first Si-N cleavage intermediate (silicon nitride cluster model Si(OH)F2-NHSiH3, etching species HF2⁻, aqueous), 3 further explicit waters, etchant at 1 mol/L, associative path; at this point: adduct by B3LYP-D4/C-PCM => interatomic distance r(Si-N) for the bond to the departing group 1.749 angstrom
Ge in Fd-3m, No. 227, in compression along [111], other stresses relaxed by RPBE => true compressive stress at 12% compression 14.4 GPa, true compressive stress at 14% compression 16.0 GPa, true compressive stress at 16% compression 16.8 GPa, true compressive stress at 18% compression 16.4 GPa
a-GeO2, reaction Ge-O + HF → Ge-F + H-O of one molecule with one Ge-O bond, at one 1.76 Å bond picked for a low transition state, with the attacked Ge bonded to 4 O, and the leaving O to 2 Ge at an angle of 110° to the bond by PBE0-D3(BJ) on r2SCAN+rVV10 geometries (remark: a learned potential made the glass) => calculated Γ-point band gap of the cell before the molecule is introduced 5.89 eV, calculated HOMO–LUMO gap of the reactant-complex cell at Γ 5.79 eV
the reaction Ta(CH3)2(NH2)Cl2* → Ta(CH3)2(NH)Cl2* + H* on N-terminated ε-TaN(10-11) by RPBE//rev-vdW-DF2 (remark: a reactant or product has no intact minimum) => intrinsic activation energy of the surface step, from the adsorbed reactant 1.32 eV
wurtzite GaN alloyed with In at 33.3% of the cation sites, (0001) film at +2% biaxial strain, one quasi-random Ga32In16N48 cell by HSE06 on r2SCAN+rVV10 geometries (remark: this method missed its lab check) => calculated band gap (counting any defect levels) 1.97 eV
conversion of adsorbed WBr5 and adsorbed SiCl3 into adsorbed WBr4 and adsorbed SiBrCl3 on Si-terminated tetragonal WSi2(112) by rev-vdW-DF2 (remark: further bonds break past the saddle) => W-Br bond length in the transition state (breaking bond) 3.21 angstrom, Br-Si bond length in the transition state (forming bond) 3.26 angstrom, magnitude of the TS imaginary frequency with the slab atoms held fixed 70 cm-1, Bader charge on the adsorbate in the transition state (net) -2.08 e, E_ZPE(TS) − E_ZPE(IS) -0.01 eV
two-atom system of uncharged Sr and Xe in free space, lowest electronic state found, head-on collision, by centre-of-mass energy by scalar-relativistic CCSD(T) (remark: not checked against measurements) => classical turning point at 1 eV 2.850 angstrom, classical turning point at 3 eV 2.454 angstrom, classical turning point at 10 eV 2.051 angstrom, classical turning point at 30 eV 1.687 angstrom, classical turning point at 100 eV 1.298 angstrom, classical turning point at 300 eV 0.977 angstrom
gaseous GaH3(OH2), name: aquatrihydridogallium by ωB97M-V without VV10//ωB97X-D3(BJ) (remark: not checked against measurements) => rotationally averaged electronic polarisability in the static limit 6.37 Å³
substitutional H on the Se site in freestanding 2H-WSe2 monolayer by rev-vdW-DF2 (remark: not checked against measurements) => E^f[D^0] with H2 gas and solid Se as reservoirs 2.54 eV
bare W(110), O atom (bonded to C and Hf) of intact adsorbed Hf(OMe)4, coverage 0.88 per nm² by r2SCAN ΔSCF on r2SCAN+rVV10 geometries (remark: its lab check passed, but had no case like this) => O 1s BE (vs. E_F, one-point calibration to experiment) 531.44 eV
reaction Zr(CH3)(Cp)* → Zr(CH3)* + (Cp)* on Si-terminated ZrSi2(021) (axes c < a < b) by harmonic transition-state theory on RPBE//rev-vdW-DF2 => log10 k_fwd (s⁻¹) at 200 °C -5.8, log10 k_fwd (s⁻¹) at 300 °C -2.3, log10 k_fwd (s⁻¹) at 400 °C 0.2, log10 of the site-normalized backward rate constant in s⁻¹ at unit coverages, 300 °C 5.8
a-InGaZnO4 (cooling rate 3 K/ps), In atom (bonded to 5 O at 2.08 to 2.21 Å), defect-free, quenched sample 8 by r2SCAN with semicore states (remark: such values missed their lab check, which had only other elements; a learned potential made the glass) => C_Q(¹¹⁵In) 111 MHz
InCl2(OH2)⁻ + Cl dissociation channel of electron attachment to an isolated InCl3(OH2) molecule by r2SCAN-D4//ωB97X-D3(BJ) (remark: not checked against measurements) => 0 K thermochemical limit for the reaction 0.70 eV
CsCl-type LaAg, r2SCAN structure by DFT (r2SCAN) (remark: the lattice has imaginary phonons at 295 K in one or more functionals) => resistivity–mean free path product, constant-λ approximation 12.2 ×10⁻¹⁶ Ω m²
substitutional F at the O site in a-InGaZnO with In:Ga:Zn = 1:1:4, at an O site originally bonded to Ga at 1.86 Å, Zn at 2.06 Å, In at 2.09 Å by hybrid DFT (HSE06) (remark: a learned potential made the glass; not checked against measurements; one site in one model; may include the glass's own relaxation; includes a lasting rearrangement of the glass) => (+/−) level's depth below the conduction band minimum -1.02 eV
reaction Al(Me-amd)* → Al* + Me-amd* on Al-terminated θ-CuAl2(001) precovered with 8.2 N per nm², 1.46 nm² cell, Me-amd: N,N'-dimethylacetamidinate by rev-vdW-DF2 (remark: this method missed its lab check on clean surfaces' barriers; the surface itself rearranges; the saddle has no imaginary mode on a rigid slab; the search may have missed a lower arrangement of the layer; may include a further rebuilding of the surface; the barrier may be too low, as DFT didn't follow the whole path; DFT didn't follow the whole path) => intrinsic activation energy of the surface step, from the adsorbed reactant 1.15 eV